First-principles data

| crystal | system | theory | remark | log₁₀ of the uptake-rate ratio of oxidized Co to SiOCH at 250 °C | log₁₀ of the uptake-rate ratio of oxidized Co to SiOCH at 350 °C |
|---|---|---|---|---|---|
| wurtzite CoO(0001) with 5.7 bridging OH per nm² (a model of cobalt's native oxide) versus methylated amorphous SiO2 (a model of SiOCH), with 2.8 Si-CH3 and 1.4 OH per nm² | initial uptake of bis(ethylcyclopentadienyl)ruthenium after the inhibitor butanethiol (100 Pa; a full layer wherever it stays), precursor at 10 Pa | transition-state theory on HSE06-D3(BJ)//r2SCAN+rVV10 (no better than guessing on published processes) | r2SCAN+rVV10 missed its lab check on sticking probabilities; first steps on ideal surfaces, not a film's selectivity; one patch of a glass that a learned potential made; the slab may have a lower form; this approach missed its lab check on selectivity; uptake on SiOCH may be too high; uptake on oxidised Co may be too low | -47.3 | -40.5 |